| formula | case | functional | result |
|---|---|---|---|
| [TiF$_5$(H$_2$O)]⁻ in aqueous solution | octahedral, S = 0 | B3LYP-D4/C-PCM with 12 explicit outer waters | mean bond length from Ti to F 1.860 Å; mean bond length from Ti to water 2.112 Å; number of hydrogen bonds donated to the outer waters 2; number of hydrogen bonds accepted from the outer waters 6 |
| [TiF$_6$]²⁻ anion in water | octahedral, S = 0 | B3LYP-D4/C-PCM with 12 explicit outer waters | mean bond length from Ti to F 1.881 Å; number of hydrogen bonds donated to the outer waters 0.00; number of hydrogen bonds accepted from the outer waters 8 |